{"compound": "orthorhombic BaCl2", "space_group": "Pnma", "system": "(001) surface, 14.0 Å film", "method": "GGA-PBEsol", "ionization energy [eV]": 6.64}
{"compound": "hexagonal antiperovskite Ba3NSb (11-20)", "system": "t_film = 15.2 Å", "method": "RPBE", "ionization energy [eV]": 1.27}
{"compound": "Cd2PI (11-20)", "space_group": "P3m1, #156", "system": "t_film = 10.9 Å", "method": "GGA-PBEsol", "ionization energy [eV]": 5.00}
{"compound": "In3NAs2 (11-20)", "space_group": "P3m1, #156", "system": "t_film = 8.1 Å", "method": "GGA-PBEsol", "ionization energy [eV]": 5.05}
{"compound": "Al2Si2O7", "system": "thin (001)-oriented layer, about 9 Å thick, orientation given in the ordered crystal's axes, with indium in place of the outermost aluminum", "method": "DFT-LDA", "ionization energy [eV]": 5.36}
{"compound": "ordered Sr0.75Ca0.25CdBr4", "system": "nanosheet", "method": "GGA-PBE", "ionization energy [eV]": 7.38}
{"compound": "ScInN2", "space_group": "C2/m", "system": "(100) surface, 20.6 Å film", "method": "GGA-PBEsol", "ionization energy [eV]": 4.20}
{"compound": "ordered PtS0.25Se1.75", "space_group": "Pm, #6", "system": "nanosheet, 2 layers thick", "method": "r2SCAN+D3(BJ)", "remark": "doubtful", "ionization energy [eV]": 5.47}
{"compound": "CdSnO3 (001)", "space_group": "C2/m, #12", "system": "t_film = 7.0 Å", "method": "GGA-PBE", "ionization energy [eV]": 7.66}
{"compound": "In4O3Te3", "space_group": "Cm", "system": "(010) surface, 8.3 Å film", "method": "GGA-PBEsol", "ionization energy [eV]": 5.49}
{"compound": "WMoS3Te", "space_group": "Pmn21", "system": "sheet, 2 layers", "method": "PBE+D3(BJ)", "remark": "doubtful", "ionization energy [eV]": 5.82}
{"compound": "BiSbTe3", "space_group": "R3m, #160", "system": "nanosheet, 3 layers thick", "method": "revPBE+D3(BJ)", "remark": "doubtful", "ionization energy [eV]": 4.70}
{"compound": "CaAl2Si2 (11-20)", "space_group": "P-3m1, #164", "system": "t_film = 4.1 Å", "method": "DFT-LDA", "ionization energy [eV]": 4.28}
{"compound": "ordered HfS0.5SeTe0.5", "space_group": "Pm, #6", "system": "nanosheet, 4 layers thick", "method": "r2SCAN+rVV10", "remark": "doubtful", "ionization energy [eV]": 5.06}
{"compound": "Pb3Cd2Se5 (010)", "space_group": "C2/m, #12", "system": "t_film = 12.0 Å", "method": "HSEsol", "ionization energy [eV]": 5.17}
{"compound": "SrI2 (100)", "space_group": "Pnma, #62", "system": "t_film = 6.3 Å", "method": "PBE+D3", "ionization energy [eV]": 6.41}
{"compound": "GaAlNP (11-20)", "space_group": "P3m1, #156", "system": "t_film = 3.5 Å", "method": "HSE", "ionization energy [eV]": 6.29}
{"compound": "In2O3", "space_group": "Pbcn", "system": "(010) surface, 5.6 Å film", "method": "GGA-PBE", "ionization energy [eV]": 6.26, "lab value": "In2O3 (Ia-3): ionisation energy = 8.15 eV"}
{"compound": "ordered Mg0.5Hg0.5Se0.5Te0.5 (11-20)", "space_group": "P3m1, #156", "system": "t_film = 6.7 Å", "method": "HSEsol", "ionization energy [eV]": 6.26}
{"compound": "MgCO3 (110)", "space_group": "Pnma, #62", "system": "t_film = 7.0 Å", "method": "DFT-LDA", "ionization energy [eV]": 6.51}
{"compound": "wurtzite CdSe (10-10)", "space_group": "P63mc, #186", "system": "t_film = 7.4 Å", "method": "GGA-PBEsol", "ionization energy [eV]": 5.70, "lab value": "CdSe (wurtzite, P63mc): ionisation energy = 6.62 eV (photothreshold)"}
{"compound": "WSSe", "space_group": "Cm, #8", "system": "nanosheet, 1-layer slab", "method": "PBE+D3(BJ)", "remark": "doubtful", "ionization energy [eV]": 5.73}
{"compound": "SnGeSi (11-20)", "space_group": "P3m1, #156", "system": "8.3 Å film with H-terminated surfaces", "method": "vdW-DF-cx", "ionization energy [eV]": 4.47}
{"compound": "Y2Sc3N5 (110)", "space_group": "I4/mmm, #139", "system": "t_film = 7.0 Å", "method": "GGA-PBEsol", "ionization energy [eV]": 3.24}
{"compound": "Ba2ScTaS6", "space_group": "R-3", "system": "(11-20) surface, 7.1 Å film", "method": "WC", "ionization energy [eV]": 5.89}
{"compound": "rhombohedral YOF", "space_group": "R-3m", "system": "(0001) surface, 12.5 Å film", "method": "HSE06@PBE", "ionization energy [eV]": 7.61}
{"compound": "wurtzite GaN", "space_group": "P63mc", "system": "(10-10) surface, 8.4 Å film", "method": "DFT-LDA", "ionization energy [eV]": 6.02, "lab value": "GaN (P63mc): ionisation energy = 7.5 eV (p-type; sum of electron affinity and band gap)"}
{"compound": "AlN", "system": "thin (110)-oriented layer, thickness t ≈ 9 Å", "method": "PBE+D3", "ionization energy [eV]": 4.63}
{"compound": "ordered Hf0.5Ti0.5O2 (100)", "space_group": "C2/m, #12", "system": "t_film = 18.1 Å", "method": "WC", "ionization energy [eV]": 7.04}
{"compound": "GeSc2SeTe3 (100)", "space_group": "Imm2, #44", "system": "t_film = 8.6 Å", "method": "GGA-PBEsol", "ionization energy [eV]": 4.61}
{"compound": "PbCdBr4", "space_group": "P2/m", "system": "sheet, 2 layers", "method": "rev-vdW-DF2", "ionization energy [eV]": 6.93}
{"compound": "ordered Hf0.5Zr0.5O2 (001)", "space_group": "P21/c, #14", "system": "t_film = 10.7 Å", "method": "HSE06@PBE", "ionization energy [eV]": 7.74}